{"compound": "CuMgF4", "space_group": "Cmmm", "method": "DFT-r2SCAN", "theoretical lowest direct bandgap [eV]": 0.81}
{"compound": "K₂SiAs₂", "space_group": "No. 72", "method": "DFT-HSE06", "theoretical lowest direct bandgap [eV]": 2.08}